First-principles data

* gaseous Mo(CO)5(thf)⁺, doublet, cation of: pentacarbonyl(tetrahydrofuran)molybdenum: ωB97X-D3(BJ) distance from the Mo centre to the nearest ligand C atom 2.058 Å, maximum centre-to-ligand Mo–C distance 2.104 Å, centre-to-ligand Mo–O distance 2.161 Å, θ_min(C–Mo–C) 85 degrees, largest C–Mo–C bond angle 179 degrees, minimum C-Mo-O angle 91 degrees